Calculations on CH₂CC bound to the (001) face of β-Mo₂N terminated by both molybdenum and nitrogen with rev-vdW-DF2 (remark: the program warned about an electronic state) yield a shortest bond from adsorbate C to surface Mo of 2.12 Å, a longest C-C bond length within the adsorbate of 1.42 Å and a longest C-H bond length within the adsorbate of 1.10 Å.
Calculations on the reaction Mo((CH3)3CN)2(N(CH3)2)* → Mo((CH3)3CN)(N(CH3)2)* + (CH3)3CN* on Mo(110) with optB88-vdW//rev-vdW-DF2 (remark: this method puts whole depositions too far uphill) yield a reaction energy (each species adsorbed separately) of -1.07 eV.
Calculations on cyclo[C(CHCH₃)CHCHCHCH]* + O* → cyclo[C(CHCH₂)CHCHCHCH]* + OH* on Rh(111) with optB88-vdW//rev-vdW-DF2 (remark: the same calculation in rev-vdW-DF2 missed its lab check) yield an activation barrier from the separately adsorbed reactants of 1.44 eV.
Calculations on an adlayer of C2H5 on Al-terminated Al3Ta(110) (1.4 nm² cell) with rev-vdW-DF2 (remark: not checked against measurements; the surface itself rearranges; at best metastable in rev-vdW-DF2; may be far too high, as forms that rebuild the surface were set aside) yield a mean formation energy per adsorbate (9.3 per nm², against CH4(g) and H2(g)) of 1.86 eV.
With PBE0-D3(BJ)/SMD//B3LYP-D4 with no outer waters and a literature proton hydration energy, we obtain for the acid dissociation [Sb(OH)₂(H₂O)₂]⁺(aq) ⇌ [Sb(OH)₃](aq) + H₂O + H⁺(aq) (remark: the same calculation in ωB97M-V/SMD missed its lab check; the method's mean absolute error on like measurements is 4.1 log units) a pKa at 25 °C of -2.6.
With HSE06 on r²SCAN geometries, we obtain for an In atom (bonded to 6 O; to 5 O without the defect; 2.87 Å from the defect) at interstitial H (charge -1; as a hydroxyl; nearest metals Ga at 2.5 Å, Zn at 2.8 Å, In at 2.9 Å, Ga at 3.0 Å and Zn at 3.3 Å) in a-In–Ga–Zn–O with cation ratio In:Ga:Zn = 1:1:2 (remark: such values missed their lab check, which had only other elements; a learned potential made the glass; metals trap two of the electrons, and in HSE06 such forms are almost never as stable as charge +1; includes a lasting rearrangement of the glass) a quadrupole coupling C_Q of ¹¹⁵In of -214 MHz.
Calculations on the reaction IrF6(g) + (CH3)2NNH2(g) → Ir(s) + 2 HCN(g) + 6 HF(g) with optB88-vdW//rev-vdW-DF2 (remark: this method missed its lab check, putting depositions too far uphill) yield an electronic reaction energy of -2.78 eV, a reaction free energy with each gas at 1 bar (200 °C) of -7.38 eV, a reaction free energy with each gas at 1 bar (300 °C) of -8.25 eV and a reaction free energy with each gas at 1 bar (400 °C) of -9.13 eV.
Calculations on the Hᵢ defect in monoclinic zirconia (charge 0, spin 1/2, about C1 symmetry, nucleus: Zr with 7 O at 2.08 to 2.26 Å, 3.24 Å from the atom with the most spin) with PBEsol on HSE06 geometries (remark: not checked against measurements; this charge is never the stable one) yield a quadrupole coupling eQVzz/h of ⁹¹Zr of -14.5 MHz.
With rev-vdW-DF2 on r²SCAN+rVV10 geometries, we obtain for Ti/1H-MoSe₂ monolayer with one upper-face Se monovacancy (one Ti atom, no substrate) (remark: not checked against measurements; from below, a trap on the path costs more to leave) a barrier to pass through the sheet from where it lands (from above) of 3.53 eV and a barrier to pass through the sheet from where it lands (from below) of 0.47 eV.
With r²SCAN+rVV10, we obtain for centrosymmetric orthorhombic (Pbcn) HfO₂ with Sn dopants on 12.5% of the metal sites (σ = 0, single SQS configuration, Hf₂₈Sn₄O₆₄) (remark: not checked against measurements) a shortest edge of the pseudocubic cell of 4.889 Å, a middle edge of the pseudocubic cell of 5.201 Å and a longest edge of the pseudocubic cell of 5.709 Å.
Calculations on Li on C's site in C [Fd-3m] with DD-RSH-CAM yield a distance from the Li atom to its nearest neighbour, C (charge +1) of 1.72 Å, a displacement of the Li atom from the lattice site (charge +1) of 0.47 Å, a distance from the Li atom to its nearest neighbour, C (charge 0) of 1.74 Å, a displacement of the Li atom from the lattice site (charge 0) of 0.09 Å, a distance from the Li atom to its nearest neighbour, C (charge -1) of 1.68 Å and a displacement of the Li atom from the lattice site (charge -1) of 0.14 Å.
Calculations on the reaction OH* + aniline → NHPh* + H2O on methylated amorphous SiO2 (a model of SiOCH), with 2.8 Si-CH3 and 1.4 OH per nm² (1.45 nm² cell) with rev-vdW-DF2//r²SCAN+rVV10 (remark: r2SCAN+rVV10 missed its lab check on barriers; one patch of a glass that a learned potential made; the slab may have a lower form) yield an activation barrier (from the adsorbed state) of 1.75 eV and a transition-state energy (relative to the separated reactants) of 0.85 eV.
Calculations on Ir interstitial in a-HfO₂ (q = +1 e, Fermi level in mid-gap, arithmetic mean over the global-minimum sites of the cells) with PBEsol on r²SCAN geometries (remark: not checked against measurements; a learned potential made the glass; the glass settled further in some cells) yield a solution energy (against bulk Ir) of 2.65 eV and a solution energy (against a free Ir atom) of -5.73 eV.
With harmonic transition-state theory on optB88-vdW//rev-vdW-DF2, we obtain for Al(CH₃)₃I* → Al(CH₃)₂I* + CH₃* on Cu(111) (remark: the same calculation in rev-vdW-DF2 missed its lab check on barriers) a log10 of the backward rate constant in s⁻¹ (300 °C, per site at unit coverages) of 4.1.
With PBEsol on HSE06 geometries, we obtain for C on O's site next to a vacancy of O in HfZrO4 [Pc] (polar orthorhombic phase, Hf and Zr in alternate (001) planes, charge +3, spin 1/2, on the O site with 1 Hf and 2 Zr at a mean 2.11 Å and the O site with 2 Hf and 1 Zr at a mean 2.11 Å, about C1 symmetry, nucleus: O with 2 Hf at 2.08 to 2.22 Å and 2 Zr at 2.14 to 2.25 Å, 4.23 Å from the atom with the most spin) an isotropic ¹⁷O hyperfine coupling a of -7.32 MHz, an axial ¹⁷O hyperfine coupling b (A∥ = a + 2b) of -3.87 MHz, a quadrupole coupling eQVzz/h of ¹⁷O of -1.34 MHz and a net spin on the atom (in its Voronoi cell) of 0.024 electrons.
With r²SCAN + Landauer transport, we obtain for fcc iridium(111) / fcc aluminum(111) (bottom-up layer order, up to 1.9% applied strain, close-packed rows parallel) (remark: this method missed its lab check; an idealized interface) a specific resistance of 0.891 fΩ m², a mean electron reflection probability (incident from the lower Ir) of 63.9 %, a mean electron reflection probability (incident from the upper Al) of 54.2 % and a Landauer conductance per area of 0.6620 ×10¹⁵ S/m².